Calculated properties

When a surface Ni atom (bonded to 6 Al and 4 Ni, and to C of the adsorbate; 0.1 Å above the adsorbate-free surface's top heavy atom; one of 2 alike) beside intact adsorbed CoCp(CO)2 on clean NiAl(110) (coverage 1.08 per nm²) is calculated with r2SCAN ΔSCF on r2SCAN+rVV10 geometries (remark: its lab check passed, but had no case like this), the Ni 2p3/2 BE (vs. E<sub>F</sub>, one-point calibration to experiment) is 853.32 eV, the XPS chemical shift of Ni 2p3/2 from the substrate component is 0.45 eV, the initial-state contribution to the substrate-referenced nickel 2p3/2 binding-energy shift is 0.45 eV and the final-state component of the Ni 2p3/2 CLS (referenced to the substrate line) is 0.00 eV.
When a vacant In site (VIn) in InGaZnO<sub>4</sub> (space group P2/m) (Ga and Zn ordered in rows, charge 0, spin 1/2, on the In site with 6 O at a mean 2.19 Å, about C1 symmetry, nucleus: Ga with 4 O at 1.80 to 1.97 Å, 2.31 Å from the atom with the most spin) is calculated with HSE06 hybrid DFT (remark: the state is in doubt; the isotropic part lacks core polarization), the ⁶⁹Ga isotropic hyperfine coupling is -14.0 MHz and the b(⁶⁹Ga) (axial hf term, A∥ = a + 2b) is 0.69 MHz.
We ran r2SCAN ΔSCF on r2SCAN+rVV10 geometries on a surface Cu atom (bonded to 9 Cu, and to I and Hf of the adsorbate; 0.1 Å above the adsorbate-free surface's top heavy atom; one of 3 alike) beside intact adsorbed HfI4 on bare Cu(111) surface (coverage 1.14 per nm²) (remark: its lab check passed, but had no case like this) and found that its Cu 2p3/2 BE (vs. E<sub>F</sub>, one-point calibration to experiment) is 932.72 eV, its XPS chemical shift of Cu 2p3/2 from the substrate component is -0.08 eV, its initial-state contribution to the substrate-referenced copper 2p3/2 binding-energy shift is -0.15 eV and its final-state component of the Cu 2p3/2 CLS (referenced to the substrate line) is 0.07 eV.
When a Cu substitutional on Hf (CuHf) in ordered Hf<sub>0.5</sub>Zr<sub>0.5</sub>O<sub>2</sub> (space group Pc) (polar orthorhombic phase, Hf and Zr in alternate (001) planes, charge +2, spin 3/2, about C1 symmetry, nucleus: O with 2 Hf at 2.08 to 2.16 Å, 1 Zr at 2.24 Å and 1 O at 2.31 Å, 5.03 Å from the atom with the most spin) is calculated with PBEsol on HSE06 geometries (remark: a lower, rearranged state exists), the isotropic hyperfine interaction with the oxygen-17 nucleus is -11.4 MHz, the ¹⁷O anisotropic hfi parameter (A∥ − a)/2 is -15.4 MHz, the eQV_zz/h at the ¹⁷O nucleus is -3.53 MHz and the integrated spin magnetization in the atom's Voronoi volume is 0.294 electrons.